DFT results

1. Ga5In3Te4Se4 [Pm], neutral In_Ga (next to 1 Ga and 3 Se), 32-atom cell: PBE0+SOC theoretical widest gap near the Fermi level 1.753 eV, theoretical gap between filled and empty levels 1.753 eV
2. PdCoTi2 [P4/mmm], (110) face, 9.9 Å film: r2SCAN+rVV10 (remark: doubtful) net moment 0.07 μB/atom
3. CoTa8 [I4/mmm], (110) face, 13.5 Å film: DFT-PBEsol density of states within about 0.2 eV of the Fermi level 0.939 states/eV per atom
4. ordered In0.375Ga0.625As [Fmm2], neutral Va_In (site 1 of 2), 32-atom cell, from the pure elements: DFT-PBEsol defect formation energy 2.82 eV
5. Hf3Se4 [C2/m], (001) face, 11.8 Å film: DFT-HSE06 (remark: doubtful: it includes the strain energy of another functional's geometry) surface energy 1.26 J/m2
6. ordered CdS0.8Se0.2 [Cm]: HSE06@PBE theoretical widest gap near the Fermi level 1.547 eV, theoretical gap between filled and empty levels 1.547 eV
7. Hf2ZrS4Se2 [Cm], sheet, 2 layers: MGGAC (remark: doubtful) ionization energy 6.59 eV
8. Ti2ScSb [Cmcm], (110) face, 7.8 Å film: DFT-PBEsol surface energy 1.96 J/m2